CaPd(CO3)2 (space group R-3), at 600 K by r2SCAN meta-GGA => ω at 50% κ_ph accumulation (100 nm grains) 71 1/cm, ω at 90% κ_ph accumulation (100 nm grains) 188 1/cm
ordered In0.125Al0.875N (space group #8), at T = 600 K by r2SCAN meta-GGA => cubic anharmonic force as a percentage of the harmonic force at classical thermal displacements 17, four-phonon scattering as a percentage of all scattering of heat-carrying phonons 5
Pb2Bi2Te5 (space group #164), at T = 300 K by r2SCAN+rVV10 => median heat-carrier speed in the least thermally conductive direction 0.60 km/s, median relaxation time τ of the heat carriers in the most thermally resistive direction 19 ps
Ca4Al6O12S (space group #217), valence-band holes by r2SCAN + spin-orbit coupling (remark: The holes are so heavy that they may hop rather than move in bands, which the calculation assumes) => Seebeck coefficient at 600 K and a carrier concentration of 1e+18 cm⁻³ 825 μV/K, Seebeck coefficient at 600 K and a carrier concentration of 1e+19 cm⁻³ 626 μV/K, Seebeck coefficient at 600 K and a carrier concentration of 1e+20 cm⁻³ 428 μV/K, Seebeck coefficient at 600 K and a carrier concentration of 1e+21 cm⁻³ 225 μV/K